crystal, symmetry, case, theory, result, experiment
MgHg2Zn5S8, P3m1, -, r2SCAN meta-GGA, lattice constant a 3.910 Å; lattice constant c 25.90 Å; density 4.885 g/cm³; mean distance to the nearest neighbour 2.364 Å, -
Co2SbAsS2, P21, -, HSE06 hybrid DFT, lattice constant a 5.687 Å; lattice constant b 5.687 Å; lattice constant c 5.696 Å; density 6.828 g/cm³; mean distance to the nearest neighbour 2.306 Å; β of the conventional cell 90.64 °, -
pyrochlore Ti2Lu2O7, Fd-3m, pressure: 3 GPa, r2SCAN meta-GGA, lattice constant a 9.953 Å; density 7.513 g/cm³; mean distance to the nearest neighbour 2.000 Å; shortest distance from O to its first shell of neighbours 1.942 Å; longest distance from O to its first shell of neighbours 2.155 Å; change in volume -1.374 %, "Ti2Lu2O7 (Fd-3m) at ambient pressure: a = 10.011 Å, density 7290 kg/m³, or 7.29 g/cm³"
Nb2O5, C2/m, +1% uniaxial strain along [001], r2SCAN meta-GGA, lattice constant a 8.372 Å; lattice constant b 6.763 Å; lattice constant c 5.540 Å; density 3.606 g/cm³; mean distance to the nearest neighbour 1.852 Å; shortest distance from Nb to its first shell of neighbours 1.815 Å, unstrained Nb2O5 (phase not stated): density 4.47 g/cm³
intermetallic TaW5, Cmmm, pressure: 6 GPa, r2SCAN meta-GGA, lattice constant a 4.475 Å; lattice constant b 9.510 Å; lattice constant c 4.475 Å; density 19.18 g/cm³; mean distance to the nearest neighbour 2.732 Å; shortest distance from W to its first shell of neighbours 2.721 Å, -
intermetallic Nb2Mo3, R-3m, -, r2SCAN meta-GGA, lattice constant a 4.525 Å; lattice constant c 13.96 Å; density 9.533 g/cm³; mean distance to the nearest neighbour 2.747 Å; shortest distance from Mo to its first shell of neighbours 2.737 Å; longest distance from Mo to its first shell of neighbours 2.812 Å, -
CsH2As, Amm2, -, r2SCAN meta-GGA, lattice constant a 5.076 Å; lattice constant b 6.266 Å; lattice constant c 6.036 Å; density 3.630 g/cm³; mean distance to the nearest neighbour 2.001 Å; mean distance from As to its 2 nearest neighbours 1.531 Å, -
wurtzite AlAs, -, pressure: 1 GPa, r2SCAN meta-GGA, lattice constant a 3.987 Å; lattice constant c 6.559 Å; density 3.747 g/cm³; mean distance to the nearest neighbour 2.445 Å; shortest distance from As to its first shell of neighbours 2.445 Å; longest distance from As to its first shell of neighbours 2.455 Å, AlAs (F-43m) at ambient pressure: density 3.72 g/cm³
francium palladium hydride Fr2PdH6, Fm-3m, -, r2SCAN meta-GGA, lattice constant a 9.175 Å; density 4.804 g/cm³; mean distance to the nearest neighbour 2.004 Å; shortest distance from H to its first shell of neighbours 1.630 Å; longest distance from H to its first shell of neighbours 1.630 Å, -
intermetallic Mo2Cr3Fe, R-3m, -3% strain applied along the [11-20] axis, r2SCAN meta-GGA, lattice constant a 4.703 Å; lattice constant c 11.98 Å; density 8.961 g/cm³; mean distance to the nearest neighbour 2.457 Å; shortest distance from Mo to its first shell of neighbours 2.716 Å; longest distance from Mo to its first shell of neighbours 2.964 Å, -
indium gallium nitride In2GaN3, P-3m1, -, r2SCAN meta-GGA, lattice constant a 3.196 Å; lattice constant c 7.856 Å; density 8.159 g/cm³; mean distance to the nearest neighbour 2.239 Å; shortest distance from N to its first shell of neighbours 2.182 Å; longest distance from N to its first shell of neighbours 2.313 Å, -
SnTiS2Se2, Pm, pressure: 6 GPa, r2SCAN+D3(BJ), lattice constant a 5.483 Å; lattice constant b 3.526 Å; lattice constant c 6.267 Å; density 5.326 g/cm³; mean distance to the nearest neighbour 2.480 Å, -